hybrid DFT (HSE06) run on Na2(OH)F (P2_1/m) finished: calculated smallest direct band-gap energy E_g,dir = 5.63 eV, calculated SOC-corrected band gap = 5.63 eV